First-principles data

Experiment gives RbClO4 (Pnma) a density of 3.01 g/cm³. At the HSE06 level, RbClO4 (I41/amd) shows a computed least direct gap of 7.58 eV, a density of 2.98 g/cm³ and an energy above competing phases of 69 meV/atom. At the vdW-DF3-opt2 level, P₂Se₂S (Cmc2₁) shows a computed least direct gap of 1.29 eV.